Computed values

compound; symmetry; system; functional; remark; result; lab value
SrNi2Ge; P63/mmc; -; DFT-PBEsol; -; near-Fermi-level density of states (DOS, window half-width ≈ 0.4 eV) 0.614 states/eV per atom; -
CoPt2 (10-10); P-62m; 18.9-Å-thick slab; DFT-HSE06; doubtful: it includes the strain energy of another functional's geometry; γ_surf 0.95 J/m2; -
CaMnF6; C2/m; -; DFT-HSE06; -; "cell length a 9.715 Å; unit-cell parameter b 5.732 Å; unit-cell edge length c 5.615 Å; D_calc 2.717 g/cc; mean nearest-neighbor separation 1.856 Å; cell angle beta (conventional cell) 125.2 °"; CaMnF6 (LiSbF6 type, R-3): density = 3.07 g/cm³ (powder, X-ray density)
K4I3Cl; Pm-3m; -; DFT-PBEsol; -; ΔE_f -1.68 eV atom⁻¹; -
ScNi2Si; P63/mmc; neutral scandium-site vacancy, 32-atom simulation cell, with respect to the elemental phases; DFT-r2SCAN; -; formation energy E_f 4.32 eV; -
TaW; Fd-3m; -; DFT-HSE06; -; calculated energy gap 0.00 eV; -
Be6NiZn; R-3m; (11-20) surface, 3.7 Å film; HSE12; doubtful: it includes the strain energy of another functional's geometry; γ_surf 1.77 J/m2; -
MgRh2Zn3Si2; P3m1; neutral silicon-site vacancy (site 1 of 2), supercell of 32 atoms; DFT-r2SCAN; -; maximum host-atom displacement 0.097 Å; -
delafossite AgAlO2; R-3m; oxygen-site phosphorus, 1 of 26 replaced; r2SCAN+D4; -; "M_tot per cell 1 μB; highest spin magnetic moment among all atomic sites 0.354 μB"; -
In4AlAs5 (1 0 0); I-4; 9.5-Å-thick slab; N12-SX; -; calculated energy gap 1.40 eV; -
RuIr (0 0 1); Pmma; 4.7-Å-thick slab; DFT-HSE06; doubtful; near-Fermi-level density of states (DOS, window half-width ≈ 0.2 eV) 0.743 states/eV per atom; -
CaZr5N6 (0 1 0); C2/m; 14.6-Å-thick slab; r2SCAN+SOC; -; calculated energy gap 0.00 eV; -
L10 VPt (1 0 1); -; 19.8-Å-thick slab; r2SCAN+D3(BJ)-ATM; -; E_vac − E_F 5.07 eV; -
Ni4Au3 (0 0 1); I4/mmm; 12.1-Å-thick slab; DFT-PBEsol; -; "near-Fermi-level density of states (DOS, window half-width ≈ 0.2 eV) 1.278 states/eV per atom; degree of spin polarisation around E_F -66.92 %; highest spin magnetic moment among all atomic sites 0.592 μB"; -
Zr2PtSi2 (1 0 0); P4/mbm; 9.5-Å-thick slab; DFT-r2SCAN; -; "mean nearest-neighbor separation 2.560 Å; extent of the slab's atomic coordinates along the surface normal 8.394 Å; closest atom–atom distance 2.373 Å"; -
Ba2CuSi2O7; C2/c; neutral Ba vacancy, 24-atom cell; DD-RSH-CAM; -; "calculated largest energy gap near the Fermi level 3.388 eV; calculated highest occupied to lowest unoccupied eigenvalue gap 3.085 eV; M_tot per cell 0.000 μB; highest spin magnetic moment among all atomic sites 0.010 μB"; -